r²SCAN+rVV10 gives the reaction C3H9OSi* + H* → C3H10OSi at a full inhibitor layer of (dimethylamino)trimethylsilane (bound by SiMe3(NMe2) + H* → SiC3H9* + C2H7N; 2.5 per nm²) on disordered RuO2 on Ru(0001) with an OH density of 3.8 nm⁻² (ruthenium native-oxide model) (1.57 nm² cell) (remark: its electronic state is in doubt; one patch of a glass that a learned potential made) a Bader charge of the reacting H atom at the transition state of 0.65 e.